First-principles data

PbZrS3 (Pm-3m)
functional: GGA-PBEsol
remark: doubtful
hole mass (harmonic mean over directions): 0.756 m_e

Cd5Be3Se6Te2 (R3m)
functional: r²SCAN
hole mass (harmonic mean over directions): 0.317 m_e

Sc6MoO12 (R-3)
functional: mBJ
remark: doubtful
hole mass (harmonic mean over directions): 5.834 m_e

CO2-III (Cmce), -2.4% uniaxial strain along [100]
functional: rev-vdW-DF2
hole mass (harmonic mean over directions): 2.794 m_e
energy relative to the unstrained cell: 0.705 meV/atom
uniaxial stress, positive in tension: -0.339 GPa

SnGe4SiN8 (Pm), [100]–[010] shear strain: +5.4%
functional: r²SCAN
remark: doubtful
hole mass (harmonic mean over directions): 1.773 m_e

Mg2SnCdSe4 (C2/m)
functional: r²SCAN
hole mass (harmonic mean over directions): 0.472 m_e

K2LiAs (Cmcm)
functional: WC
hole mass (harmonic mean over directions): 2.081 m_e

C16H4Cl4N4 (P-1), at 2 GPa
functional: DFT-LDA
hole mass (harmonic mean over directions): 1.455 m_e

SrPtTeO6 (P312)
functional: HSE
remark: doubtful
hole mass (harmonic mean over directions): 3.572 m_e

CdSc4Sb4Se (R3m), lattice fixed to that of CdAl4Sb4Se
functional: GGA-PBEsol
hole mass (harmonic mean over directions): 1.468 m_e

C4H5F2NO2 (P21/c), at 3 GPa
functional: HSE06+D3(BJ)
remark: doubtful
hole mass (harmonic mean over directions): 7.207 m_e

ordered CdSe0.5Te0.5 (P-4m2)
functional: r²SCAN
hole mass (harmonic mean over directions): 0.212 m_e

MgCd2HgS4 (I-42m), +1.6% strain along [100], no Poisson relaxation
functional: DFT-LDA
hole mass (harmonic mean over directions): 0.322 m_e
energy relative to the unstrained cell: 1.516 meV/atom
uniaxial stress, positive in tension: 1.266 GPa

C8H8OS2 (P-1), +1.5% biaxial strain in the (001) plane
functional: TASK
remark: doubtful
hole mass (harmonic mean over directions): 5.625 m_e

double perovskite strontium aluminum tantalate, +0.5% (110) biaxial strain
functional: r²SCAN
remark: doubtful
hole mass (harmonic mean over directions): 1.145 m_e

CdI3 (C2)
functional: TASK
hole mass (harmonic mean over directions): 1.401 m_e

InAl3P3Sb (Pmm2), +2% strain along [001], no Poisson relaxation
functional: GGA-PBEsol
remark: doubtful
hole mass (harmonic mean over directions): 0.241 m_e

CuGe2O5 (P-1)
functional: AK13
remark: doubtful
hole mass (harmonic mean over directions): 2.664 m_e

C2Sb2O6S2 (C2/c), at 6 GPa
functional: HSE06+D3(BJ)
remark: doubtful
hole mass (harmonic mean over directions): 1.342 m_e

Lu3O4I (P4/mmm)
functional: GGA-PBEsol
remark: doubtful
hole mass (harmonic mean over directions): 1.148 m_e

PbZrP2O8 (C2/m), lattice fixed to that of BaZrP2O8
functional: HSE
remark: doubtful
hole mass (harmonic mean over directions): 3.112 m_e

Ca2BiTaO6 (Fm-3m)
functional: TPSS
hole mass (harmonic mean over directions): 0.353 m_e

CsRbK4Cl6 (C2/m)
functional: GGA-PBEsol
remark: doubtful
hole mass (harmonic mean over directions): 1.866 m_e

ZrP2O6H2 (P-3m1), +1.6% (0001) biaxial strain
functional: rev-vdW-DF2
hole mass (harmonic mean over directions): 1.921 m_e
energy relative to the unstrained cell: 3.914 meV/atom
mean in-plane stress, positive in tension: 3.233 GPa

Xe (P63/mmc), at 4 GPa
functional: SG4
hole mass (harmonic mean over directions): 0.927 m_e

Ba2PbBr3I3 (P3)
functional: r²SCAN
hole mass (harmonic mean over directions): 1.577 m_e
energy relative to the P-62m order: -3.690 meV/atom

ordered MgS0.25Te0.75 (P3m1)
functional: WC
hole mass (harmonic mean over directions): 0.510 m_e

C26H8Br2F14N2O4 (P-1)
functional: r²SCAN+D4
remark: doubtful
hole mass (harmonic mean over directions): 4.449 m_e

RhTeCl (C2/m)
functional: r²SCAN+rVV10
hole mass (harmonic mean over directions): 1.339 m_e

Zn2InPN4 (I-4)
functional: r²SCAN
remark: doubtful
hole mass (harmonic mean over directions): 0.969 m_e

strontium sulphide (SrS) (Pm-3m), at 1.5 GPa
functional: GGA-PBEsol
hole mass (harmonic mean over directions): 0.396 m_e

HgO (P3221)
functional: r²SCAN-L
remark: doubtful
hole mass (harmonic mean over directions): 2.019 m_e